First-principles data

Calculations on MoAsP (Cmc2_1) with r2SCAN yield a density of 7.05 g/cm³, an energy above competing phases of 41 meV/atom, a cohesive energy of 4.39 eV/atom and a states at Fermi level of 0.17 per eV per atom. With r2SCAN, from the optical spectrum, we obtain for Mg6AuGa2 (P-62c) a plasma energy of the free electrons of 4.46 eV. With HSE06 with spin-orbit coupling where it matters, we obtain for vacancy-ordered double perovskite rubidium hafnium chloride (carriers: electrons) an electron effective mass of 2.09 electron masses. Calculations on TiOF2 (P-6m2) with r2SCAN, of the electrons alone, at long wavelengths yield a refractive index of 1.733 and a birefringence of 0.201. Calculations on rhombohedral SbI3 (R-3) with r2SCAN+rVV10, averaged at 300 K yield a mean hole mass of 2.16 mₑ. With PBEsol, harmonic, we obtain for BaAg2Sn2 (I4/mmm) (element: Ba) a lowest optical phonon at Γ (negative if imaginary) by PBEsol of -5 cm⁻¹, a highest phonon at Γ without the LO shift by PBEsol of 157 cm⁻¹, a lowest phonon among the waves that double the cell (negative if imaginary) by PBEsol of -6 cm⁻¹ and a top of the phonon spectrum by PBEsol of 169 cm⁻¹. Calculations on Sn6SiO8 (F-43m) with a calculation of effective masses (r2SCAN on HSE06's structure, without spin-orbit coupling) yield a hole mass in the lightest direction of 1.48 mₑ, a hole mass in the heaviest direction of 1.48 mₑ, a holes' distance to the next band at their edge of 1.22 eV, an electrons' least distance to the next band, among the states near their edge of 1.18 eV and a holes' least distance to the next band, among the states near their edge of 0.00 eV. Calculations on CrB-type zirconium monosilicide with r2SCAN+rVV10 yield a formation energy of -1.00 eV per atom. Measurements on ZrSi (phase not stated) find a formation enthalpy of -0.802 eV/atom (298 K). Calculations on TiGeO4 (P2_12_12) with r2SCAN yield a static dielectric constant of 29.8. With r2SCAN, we obtain for PbLaO2Cl (I4mm) a density of 6.52 g/cm³, an energy above competing phases of 29 meV/atom and a cohesive energy of 5.32 eV/atom. Calculations on La3Sb (Pm-3n) with r2SCAN+rVV10 yield a magnetic moment of 0.00 μB per atom. With r2SCAN+rVV10, we obtain for the (111) surface plane of NaCl-type manganese telluride a surface energy of 0.50 J/m². Calculations on Li2TlInO4 (I-4m2) with HSE06 yield a calculated least direct gap of 2.91 eV. Calculations on lead titanate (R3m) with HSE06 yield a calculated band gap of 3.36 eV. Calculations on Nb2ReTc (Fm-3m) with r2SCAN yield a volume of 16.1 Å³ per atom. Calculations on Ca2AsI (R-3m) with rev-vdW-DF2 yield a magnetic moment of 0.00 μB per atom.